Calculated properties

Compound	Space group	Case	Functional	Remark	Total spin magnetic moment of the cell [μB]	Largest local magnetic moment (spin contribution) [μB]
ordered GaP0.5As0.5	F-43m, #216	neutral P-on-Ga antisite (next to 4 P), supercell size: 32 atoms	revPBE	doubtful	0.189	0.022
In2Ga2STe3	P3m1	Mg substituting for In (next to 1 In and 3 S), 12.5% Mg	PBE0	doubtful	0.500	0.093
MgCr2O4 (magnesium chromite)	I4_1/amd, #141	Bi at the Mg position, 1 of 4 replaced	PBEsol	doubtful	0.002	2.815
willemite-II Si3N4	I-43d	neutral N vacancy, 28-atom cell	LDA	-	1	0.045
Ba3MgNb2O9	P-3m1	Ti substituting for Nb, 25% Ti	PBEsol	doubtful: the cells may be in different spin or electronic states, so their differences needn't come from the stated change	0.500	0.075
CaBaF2Cl2	P4mm, #99	Se at the F position, 1 of 8 replaced	BLYP	-	0.998	0.434
Ge3Si3N8	R3	neutral Si vacancy, 28-atom cell	PBEsol	-	4	0.484
Zn4CdS4Te	Cm, #8	Al at the Zn position (site 2 of 4), 1 of 12 replaced	PW91	doubtful	0.129	0.011
ordered GaP0.2As0.8	Cm, #8	neutral As vacancy (site 1 of 4), supercell size: 30 atoms	PBEsol+D3(BJ)	doubtful	0.068	0.006
Pb2ZrTiO6 (PZT 50/50)	Pmm2, #25	Bi at the Pb position, 12.5% Bi doping	PBE	doubtful: the moment doesn't fit the electron count, so bands are partly filled on this k-mesh	0.703	0.191
ordered Mg0.75Zn0.25O	Pm-3m, #221	neutral Zn vacancy, supercell size: 32 atoms	r²SCAN	-	2	0.138
Ga3AlAs4	P-4m2	Hg substituting for Ga (site 2 of 2), under +1% of biaxial strain in the (001) plane, 1 in 12	PBEsol	doubtful	0.123	0.010